Simulation summary

| crystal | case | method | shortest C-Mo distance [Å] | Bader charge of the C solute [e] | expansion normal to the boundary, relative to the clean one [Å] |
|---|---|---|---|---|---|
| C at the Σ3 (110) twist grain boundary in bcc Mo | interstitial, 4.75 solute atoms per nm² | r2SCAN | 2.07 | -1.48 | 0.22 |